First-principles data

Compound	Space group	Functional	Result	expt.
ordered LaGa0.5Al0.5O3	R-3, #148	DFT-r2SCAN	volume 11.3 Å³ per atom	-
cubic Sc2O3	Ia-3	DFT-r2SCAN	electronic permittivity by r2SCAN 4.26	electronic permittivity 4 (square of refractive index)
Zr5Al4	P63/mcm, #193	r2SCAN, from the optical spectrum	plasma energy of the free electrons 2.81 eV	-
Zn4GeAs2S3	I-4m2, #119	DFT-r2SCAN	bulk modulus 75 GPa	-